First-principles data

When Co(0001) on HfSiO4(100) (zircon structure) is calculated with r2SCAN+rVV10 with HSE06 band edges, the n-type barrier height is 2.69 eV.